Ga7AlSbP2As5 in #6 / DFT (PBE) (remark: doubtful: it includes the strain energy of another functional's geometry) / enthalpy of mixing ΔH_mix from the Pm end members Ga7AlP3As5 and Ga7AlSb3As5: 10.53 meV atom⁻¹